Simulation summary

gaseous SiMe2Cl2 (name: dichlorodimethylsilane) was studied in G0W0@ωB97X-D3(BJ)//ωB97X-D3(BJ) (remark: not checked against measurements), where its binding energy of occupied level 9 (counted from the highest, with levels of like energy grouped) equals 22.9 eV, its binding energy of occupied level 10 (counted from the highest, with levels of like energy grouped) equals 23.3 eV, its binding energy of occupied level 11 (counted from the highest, with levels of like energy grouped) equals 25.0 eV and its binding energy of occupied level 12 (counted from the highest, with levels of like energy grouped) equals 25.7 eV.